When a carbon interstitial in elemental tantalum (P4<sub>2</sub>/mnm) (lowest-energy site, C coordinated by 7 Ta, relative to C in diamond) is calculated with DFT-r2SCAN (remark: this method missed its lab check on heats of solution), the solution energy (without zero-point energy) is -0.87 eV.

When N trapped at a vacancy in Os (P63/mmc) (N next to 3 Os, including the vacancy's formation, N taken from NH3 with release of H2) is calculated with RPBE on rescaled r2SCAN geometries (remark: not checked against measurements), the solution energy (without zero-point energy) is 5.33 eV and the solution energy (with zero-point energy from r2SCAN) is 4.92 eV.

When an iron-for-tantalum substitution in tantalum nitride (Ta<sub>5</sub>N<sub>6</sub>) (P6<sub>3</sub>/mcm) (most favorable crystallographically distinct site) is calculated with DFT-r2SCAN (remark: not checked against measurements; the ideal crystal is unstable in this method), the solution energy (against bulk Fe and bulk Ta) is 1.15 eV.

When a molybdenum-for-zirconium substitution in zirconium(IV) carbide (Fm-3m) is calculated with PBEsol on r2SCAN geometries (remark: not checked against measurements), the solution energy (against bulk Mo and bulk Zr) is 1.85 eV.

We ran DFT-r2SCAN on an iodine interstitial in tantalum(IV) carbide (Fm-3m) (lowest-energy site, I kicks out C and occupies its site, I coordinated by 6 Ta and 12 C, host C displaced off-lattice, I referenced to gas-phase I2) (remark: not checked against measurements; the small cell strains the interstitial, raising its energy) and found that its solution energy (without zero-point energy) is 14.22 eV and its solution energy (with zero-point energy) is 14.25 eV.

We ran optB86b-vdW on r2SCAN geometries on a lithium interstitial in molybdenum hemicarbide (Pbcn) (remark: not checked against measurements) and found that its solution energy (against bulk Li) is 2.88 eV.

When a molybdenum-for-tantalum substitution in tantalum(III) nitride (P-62m) (most favorable crystallographically distinct site) is calculated with DFT-r2SCAN (remark: not checked against measurements; may not be converged with the cell's size), the solution energy (against bulk Mo and bulk Ta) is 1.79 eV.

When a cobalt-for-hafnium substitution in hafnium(IV) carbide (Fm-3m) (element-rich limits at μ<sub>i</sub> = μ<sub>i</sub>(pure element) or where a vacancy formation energy reaches zero, other compounds neglected) is calculated with RPBE on r2SCAN geometries (remark: not checked against measurements), the solution energy (Hf-rich, Co from bulk Co) is 4.48 eV and the solution energy (C-rich, Co from bulk Co) is 3.36 eV.

When a hafnium-for-tantalum substitution in tantalum heminitride (P-31m) (element-rich limits at μ<sub>i</sub> = μ<sub>i</sub>(pure element) or where a vacancy formation energy reaches zero, other compounds neglected) is calculated with RPBE on r2SCAN geometries (remark: not checked against measurements), the solution energy (Ta-rich, Hf from bulk Hf) is -0.59 eV and the solution energy (N-rich, Hf from bulk Hf) is -1.77 eV.

When a gold-for-silicon substitution in zirconium disilicide (Cmcm) (most favorable crystallographically distinct site) is calculated with PBEsol on r2SCAN geometries (remark: not checked against measurements), the solution energy (against bulk Au and bulk Si) is -0.06 eV.

When an indium interstitial in dipalladium silicide (P-62m) is calculated with DFT-r2SCAN (remark: not checked against measurements), the solution energy (against bulk In) is 0.41 eV.

We ran DFT-r2SCAN on iridium interstitial in amorphous La<sub>2</sub>O<sub>3</sub> (total charge +3, E<sub>F</sub> halfway between the band edges, sample mean over cells with the metal at each cell's lowest-energy site) (remark: not checked against measurements; a learned potential made the glass; the glass settled further in some cells) and found that its solution energy (against bulk Ir) is 2.18 eV and its solution energy (against a free Ir atom) is -4.92 eV.

When an extra Mn atom in fluorosilicate glass (SiOF) with 7% F (charge +2, Fermi level at mid-gap, mean over cells' lowest sites) is calculated with PBEsol on r2SCAN geometries (remark: not checked against measurements; the glass is a bond-switching model), the solution energy (against bulk Mn) is 3.30 eV and the solution energy (against a free Mn atom) is -1.25 eV.

We ran optB86b-vdW on r2SCAN geometries on Ge on W's site in WSi2 (I4/mmm) (rich limits set by the pure elements or spontaneous vacancies, ignoring other compounds) (remark: not checked against measurements; may not be converged with the cell's size) and found that its solution energy (W-rich, Ge from bulk Ge) is 5.14 eV and its solution energy (Si-rich, Ge from bulk Ge) is 4.22 eV.

When the V_N–I complex in titanium aluminum nitride (TiAlN<sub>2</sub>) (I4<sub>1</sub>/amd) (I adjacent to 3 Al, 3 Ti, 10 N (vacancy creation included, I from HI → H<sub>2</sub> release, removed N to the pure element)) is calculated with DFT-r2SCAN (remark: not checked against measurements; the small cell strains the trapped impurity, raising its energy), the solution energy (without zero-point energy) is 12.93 eV and the solution energy (with zero-point energy) is 12.97 eV.